{"formula": "magnesium nickel vanadium oxide (Mg₁₁Ni₂₄VO₃₆)", "sg": "Cmmm", "xc": "r2SCAN+U", "net spin moment [μB/atom]": 0.04}
{"formula": "FeBAs", "sg": "Cmcm", "xc": "r2SCAN", "bulk modulus K [GPa]": 40}
{"formula": "double perovskite Cs₂NaScBr₆", "xc": "r2SCAN+rVV10", "hole self-trapping energy [eV]": 0.58, "hole polaron level depth (ε_pol − E_VBM) [eV]": 1.95}
{"formula": "gallium aluminum oxide (Ga₂Al₄O₉)", "sg": "P3̄c1", "xc": "HSE06", "calculated smallest direct band-gap energy Eg,dir [eV]": 6.67}
{"formula": "barium yttrium fluoride (Ba₃Y₂F₁₂)", "sg": "P4/mbm", "xc": "r2SCAN", "formation energy from the elements [eV per atom]": -4.33}
{"formula": "Sn₂SbTe", "sg": "R3̄m", "xc": "r2SCAN+rVV10", "density ρ [g cm⁻³]": 6.80, "decomposition energy ΔEd (compound minus competing phases) [meV/atom]": 34, "cohesive energy (E_coh) [eV per atom]": 3.17, "N(EF) [per eV per atom]": 0.56}
{"formula": "Ag₂MgSn₃Se₂S₆(011̄2) slab", "sg": "R3̄m", "xc": "r2SCAN", "surface energy per unit area [J/m2]": 0.43}
{"formula": "Ba₃NTe(1 0 0) slab", "sg": "Pm3̄m", "xc": "r2SCAN", "surface energy per unit area [J/m2]": 0.15}
{"formula": "cesium bismuth sulfide (Cs₃BiS₃)", "sg": "P2₁3", "xc": "r2SCAN", "bulk modulus K [GPa]": 13}
{"formula": "lithium magnesium gallium telluride (Li₂MgGa₄Te₈)", "sg": "P1", "xc": "HSE06", "calculated smallest direct band-gap energy Eg,dir [eV]": 2.37, "calculated Eg^SOC [eV]": 2.07}
{"formula": "intermetallic Co₃IrPd₂", "sg": "Amm2", "xc": "r2SCAN", "shear modulus μ [GPa]": 74, "elastic modulus (E) [GPa]": 199}
{"formula": "Rb₃₁BaLaTi₇O₃₂(2 1 0) slab", "sg": "P1", "xc": "r2SCAN", "surface energy per unit area [J/m2]": 0.42}
{"formula": "Chevrel-type CdMo₆S₈", "xc": "r2SCAN", "density ρ [g cm⁻³]": 5.65, "decomposition energy ΔEd (compound minus competing phases) [meV/atom]": 4, "cohesive energy (E_coh) [eV per atom]": 4.69, "N(EF) [per eV per atom]": 0.61}
{"formula": "intermetallic MgPd₂Cu", "sg": "P4/mmm", "xc": "r2SCAN", "formation energy from the elements [eV per atom]": -0.48}
{"formula": "Ti4IrB3C2", "sg": "P-3m1", "xc": "r2SCAN", "formation energy from the elements [eV per atom]": -0.95}
{"formula": "Bi₁₄SnTcAs₈S₁₂", "sg": "P3m1", "xc": "r2SCAN+rVV10", "shear modulus μ [GPa]": 25, "elastic modulus (E) [GPa]": 63}
{"formula": "ScSbSe₃", "sg": "R3m", "xc": "the study of doping limits (r2SCAN+rVV10, against HSE06's band edges)", "n-type doping limit below the conduction band minimum [eV]": 0.88, "p-type pinning energy relative to the VBM [eV]": -0.52}
{"formula": "lithium magnesium aluminum fluoride (LiMg₂AlF₈)", "sg": "P4̄2₁m", "case": "(0 0 1) facet", "xc": "r2SCAN", "surface energy per unit area [J/m2]": 0.67}
{"formula": "copper indium gallium oxide (CuIn₂Ga₂O₇)", "sg": "P6₃/mmc", "xc": "r2SCAN", "bulk modulus K [GPa]": 176}
{"formula": "intermetallic Sr₃LaAl₈", "sg": "R3m", "xc": "r2SCAN", "average vacancy-set energy [eV]": 1.21}
{"formula": "Ba2La2Bi3", "sg": "P213", "xc": "r2SCAN+rVV10", "net spin moment [μB/atom]": 0.13}
{"formula": "intermetallic Pt₄Zn₁₁Al", "sg": "P4/mmm", "xc": "r2SCAN", "net spin moment [μB/atom]": 0.00}
{"formula": "Cu2GaAlSe2S2", "sg": "C2", "case": "neutral Se vacancy", "xc": "r2SCAN", "total magnetic moment difference (cell with one vacancy minus perfect cell) [Bohr magnetons]": 0.00}
{"formula": "Ti6C5H", "sg": "C2/m", "case": "no spin", "xc": "r2SCAN", "density ρ [g cm⁻³]": 4.74, "cohesive energy (E_coh) [eV per atom]": 6.69, "N(EF) [per eV per atom]": 0.317}